DFT results

MnRh2Ga (Fm-3m), Co substituting for Mn, 1 in 8
functional: DFT-r2SCAN
substitution energy: 0.80 eV

NbRh (Pmma), Fe substituting for Rh (site 1 of 2), 1 in 12
functional: DFT-HSE06
substitution energy: 2.76 eV

MgCu$_{5}$O$_{8}$ (#119), Au$_{\mathrm{Cu}}$ (4-fold site), site fraction 1/10
functional: DFT-r2SCAN
remark: not the ground state; doubtful: this method may have relaxed the cell to another structure than the given one
substitution energy: 2.62 eV

LaAgSeTe (#14), S$_{\mathrm{Te}}$, site fraction 1/8
functional: DFT-r2SCAN
substitution energy: -0.36 eV

NbIr3 (Pm-3m), Zn substituting for Ir, 1 in 24
functional: DFT-r2SCAN
remark: doubtful
substitution energy: 1.00 eV

awaruite (Ni$_{3}$Fe), Ge$_{\mathrm{Fe}}$, site fraction 1/8
functional: r2SCAN+rVV10
substitution energy: -0.27 eV

Hf$_{4}$Zr$_{2}$CN$_{5}$ (#12), As$_{\mathrm{N}}$ (site 2 of 3), site fraction 1/15
functional: DFT-r2SCAN
remark: doubtful
substitution energy: 4.83 eV

HfTi$_{2}$SnS$_{8}$ (#156), As$_{\mathrm{S}}$ (site 6 of 8), site fraction 1/24
functional: r2SCAN+D3(BJ)
remark: doubtful
substitution energy: 2.33 eV

Ca2Ni3AlSi4 (P-4m2), Tl substituting for Al, 1 in 4
functional: PET-MAD-S 1.6 (machine-learned potential)
substitution energy: 1.92 eV

Zn$_{2}$Cl$_{3}$Br (#25), Cd$_{\mathrm{Zn}}$ (next to 2 Br and 2 Cl), site fraction 1/8
functional: PBEsol+D3(BJ)
remark: doubtful: it includes the strain energy of another functional's geometry
substitution energy: 0.35 eV

Pt$_{3}$Ag$_{5}$ (#166), Au$_{\mathrm{Ag}}$ (site 1 of 3), site fraction 1/20
functional: DFT-HSE06
substitution energy: 0.00 eV

Sc$_{5}$SiS$_{5}$ (#12), Y$_{\mathrm{Sc}}$ (site 1 of 3), site fraction 1/20
functional: DFT-HSE06
substitution energy: -0.14 eV